amorphous oxide of In and Ga in the atomic ratio 1:1, In atom (bonded to 5 O at 2.04 to 2.24 Å), sample 6, generated by quenching, no defect introduced; HSE06 on r2SCAN geometries (remark: such values missed their lab check, which had only other elements; a learned potential made the glass); C_Q (e²qQ/h) of ¹¹⁵In 330 MHz
Ru (Fm-3m), stretched along [110], otherwise unconstrained; r²SCAN (remark: past the first instability in r2SCAN); lowest phonon frequency at 5% tensile strain (small-supercell wavevectors, translational modes excluded, negative if imaginary) -0.60 THz; lowest phonon frequency at 7.5% tensile strain (small-supercell wavevectors, translational modes excluded, negative if imaginary) -2.46 THz; lowest phonon frequency at 12.5% tensile strain (small-supercell wavevectors, translational modes excluded, negative if imaginary) -4.01 THz
HfZrO4 (P21), Hf-site Re (Re_Hf), atomically ordered alloy; r2SCAN with HSE06 band edges (remark: a further charge may be stable); highest stable charge state 3 e; lowest stable charge state -5 e
chlorinated rutile TiO2(110) surface with 2.6 terminal and 2.6 bridging Cl atoms per nm², etch step *TiCl2 + *O + HF(g) + H2O(g) → *TiCl2-F + *O-H + H2O(g), where F is shared with Ti (HF splitting its H-F bond over TiCl2 and O, with H2O as the proton's relay), starting coordination of one Ti at the site: 4 O at 1.83, 1.84, 1.96, 2.01 Å + 2 Cl at 2.47, 2.50 Å, A_cell = 1.15 nm²; r2SCAN+rVV10 (remark: not checked against measurements; a barrierless path may exist; a higher saddle may lie on the way; includes the strain of a crowded layer; other bonds change too; sensitive to the slab's thickness; the barrier may be largely the molecule's release from another site; the saddle covers only a later part of the step); largest cumulative energy rise from any state to a later one on the reaction and desorption pathway 1.69 eV
polar orthorhombic Pca2_1 phase of ZrO2 with 12.5% of its cations replaced by Al plane by plane in adjacent planes normal to its a axis and 3.12% of its O sites vacant for charge compensation, unclamped Zr28Al4O62 supercell, homogeneous polarization inversion that interconverts the polar and nonpolar layers; r2SCAN+rVV10 (remark: the polar phase is strongly distorted); average volume per cation in the transition-state structure 33.40 Å³; calculated bandgap energy (at the transition state) 3.95 eV
the aqueous cleavage of the Si-N bond of Si(OPO(OH)2)(OH)2-NHSiH3 (a cluster model of nitride in phosphoric acid) by HF with H3PO4, 3 further explicit waters, etchant at 1 mol/L, its parts already together, associative path; PBE0-D3(BJ)/SMD//B3LYP-D4 (remark: this method missed its lab check); G_rel of the 3rd intermediate (adduct, T = 25 °C, zero at isolated reactants) -50.7 kJ/mol; ΔG‡ of TS4 (Si–N bond scission) measured from the separated reactants at 25 °C -21.6 kJ/mol; relative free energy of the product complex (PC) at 25 °C, with the sum of the isolated reactants set to zero -98.9 kJ/mol
ZrSiO4 (I41/amd), W hopping between interstitial positions, path: the lowest for long-range travel along one line, charge +2; HSE06 (remark: a change of spin could lower the barrier; not checked against measurements); barrier height for migration 1.14 eV; migration volume (positive if pressure raises the barrier) 3.6 Å³
an N vacancy near the interface of Si3N4 on the polar faces of Al0.25Ga0.75N, 5.9 Å into the Al0.25Ga0.75N from interface 2, the N face, (000-1), of Al0.25Ga0.75N against Si3N4, at a site bonded to 2 Al + 2 Ga; HSE06 (remark: one site in one model; this method missed its lab check); vertical charge transition level above the Al0.25Ga0.75N VBM (charge +1 → 0) 4.08 eV; relaxation energy after the vertical transition from charge +1 to 0 0.70 eV; vertical charge transition level above the Al0.25Ga0.75N VBM (charge 0 → +1) 2.58 eV; relaxation energy after the vertical transition from charge 0 to +1 0.80 eV; mass-weighted atomic displacement on charge capture or emission, ΔQ (+1/0) 2.9 amu^½ Å
zinc-blende ZnS (F-43m), vacancy of S next to interstitial H, charge -1, C2v symmetry, local vibrational mode: the highest of 3, an asymmetric Zn-H-Zn stretch; r²SCAN (remark: the cell may be too small; rough, as the stretch pulls hard on its neighbours); harmonic wavenumber 1513 cm^-1; harmonic frequency calculated in the 64-atom host supercell with one k-point 1544 cm^-1; harmonic wavenumber with deuterium substituted for the hydrogen atom of the defect 1074 cm^-1
adsorbed WCl5 on fluorinated bixbyite-phase Y2O3(111) with a bridging F density of 3.1 nm⁻², coverage 0.52 × 10¹⁴ cm⁻², molecular state; r2SCAN+rVV10; net Bader charge of the adsorbate -0.47 e; vacuum level shift ΔE_vac due to adsorption 0.91 eV; absolute Hirshfeld spin moment of the adsorbate 1.00 μ_B
monoclinic Ga2O3, H–Fe complex (H_i–Fe_Ga), charge 0, spin 2, on the Ga site with 6 O at a mean 2.00 Å, about C1 symmetry, nucleus: O with 1 H at 0.99 Å, 2 Ga at 1.90 to 2.07 Å and 1 Fe at 2.30 Å, 2.3 Å from the atom with the most spin; HSE06; isotropic hyperfine interaction with the oxygen-17 nucleus -10.3 MHz; ¹⁷O anisotropic hfi parameter (A∥ − a)/2 -1.44 MHz; ¹⁷O quadrupole coupling constant 5.49 MHz; ηQ 0.80; net spin within the atom's Voronoi cell 0.025 electrons; site-projected net spin of s character (PAW sphere) 0.004 electrons
4H-SiC, Sc–Sc complex (Sc_Si–Sc_Si), 4H polytype, charge -1, spin 1/2, on the quasi-cubic site of Si and the quasi-cubic site of Si, about C1 symmetry, nucleus: Sc with 4 C at 2.09 to 2.14 Å, part of the defect, 2.09 Å from the atom with the most spin; DD-PBE0 on HSE06 geometries (remark: transition-metal guests' couplings missed their lab check); isotropic ⁴⁵Sc hyperfine coupling constant A_iso 11.8 MHz; axial ⁴⁵Sc HFC parameter b (A∥ = A_iso + 2b) 28.5 MHz